formula  space group  case  functional  remark  defect formation enthalpy ΔH_f [eV]
GeSb2Se4  -  neutral Se vacancy (site 4 of 4) in a sheet, 28-atom cell, from the pure elements  rev-vdW-DF2  doubtful  1.35
MnFe  Pm-3m  neutral Fe vacancy, 32-atom cell, Fe-rich  PET-OMat-S (machine-learned potential)  -  1.63
L12 YIn3  -  neutral In vacancy, In-rich environment, 32 atoms per supercell  r²SCAN  doubtful  0.98
orthorhombic Pt3PdSi2  Amm2  neutral Pd antisite on the Pt site (site 1 of 4), 36-site supercell, all Δμ = 0 relative to the elemental phases  GGA-PBEsol  -  -0.07
orthorhombic ordered Cs0.75Rb0.25Cl  Cmmm  neutral interstitial Cl, 32-site supercell, all Δμ = 0 relative to the elemental phases  PBE+rVV10L  doubtful: it includes the strain energy of another functional's geometry  0.73
tetragonal ordered Hg0.5Cd0.5S0.5Te0.5  P-4m2  neutral Hg vacancy, 32-site supercell, all Δμ = 0 relative to the elemental phases  PET-OMAD-S (machine-learned potential)  -  1.54
wurtzite aluminum phosphide  P63mc  neutral Al vacancy, Al-rich environment, 36 atoms per supercell  LDA  doubtful: it includes the strain energy of another functional's geometry  5.36
rhombohedral NaTaN2  R-3m  neutral N vacancy, 28-site supercell, all Δμ = 0 relative to the elemental phases  SevenNet-0+D3(BJ) (machine-learned potential)  -  2.80